First-principles data

A Zn atom (bonded to 4 O; 3.46 Å from the defect) at an O vacancy (charge 0; the missing O was bonded to 2 Ga and 1 Zn; nearest metals Ga at 1.2 Å, Ga at 1.6 Å, Zn at 2.1 Å, Zn at 2.8 Å and Ga at 3.2 Å) in amorphous oxide of Ga and Zn in the atomic ratio 1:1 was studied in HSE06 on r²SCAN geometries (remark: such values missed their lab check; a learned potential made the glass), where its nuclear quadrupole coupling constant C_Q of ⁶⁷Zn equals -29.1 MHz. Within LAK on r²SCAN geometries, a Zn atom (neighbours O at 1.92, 1.95, 1.97 and 2.13 Å; nearest metal Zn at 2.94 Å; 2.45 Å from the defect) at interstitial H (charge +1; as a hydroxyl; nearest metals Zn at 2.4 Å, Zn at 2.4 Å, Zn at 2.5 Å, Zn at 2.8 Å and Zn at 2.8 Å) in amorphous oxide of In and Zn in the atomic ratio 1:5 (remark: such values missed their lab check; a learned potential made the glass) is found to have a nuclear quadrupole coupling constant C_Q of ⁶⁷Zn of -21.2 MHz and an electric-field-gradient (EFG) asymmetry η of 0.69. Within r²SCAN, a Zn atom (bonded to 4 O; 2.39 Å from the defect) at interstitial H (charge -1; as a hydroxyl; nearest metals Zn at 2.2 Å, Zn at 2.4 Å, Zn at 2.4 Å, Zn at 2.4 Å and Zn at 2.8 Å) in amorphous Ga-Zn oxide (Ga:Zn = 1:5) (remark: such values missed their lab check; a learned potential made the glass; it may ionize in a larger cell; metals trap two of the electrons, and in HSE06 such forms are almost never as stable as charge +1; includes a lasting rearrangement of the glass) is found to have a nuclear quadrupole coupling constant C_Q of ⁶⁷Zn of -20.6 MHz and an electric-field-gradient (EFG) asymmetry η of 0.58.